## [CeCl2(OH)(H2O)4]⁺ dissolved in water, pentagonal bipyramidal, singlet
B3LYP-D4/C-PCM with 12 explicit outer waters results
d<sub>avg</sub>(Ce–Cl): 2.700 Å
mean Ce–OH bond distance: 2.094 Å
Ce–water bond distance (avg.): 2.454 Å
count of donated hydrogen bonds to outer-sphere water: 8
number of H-bonds accepted from outer-shell waters: 3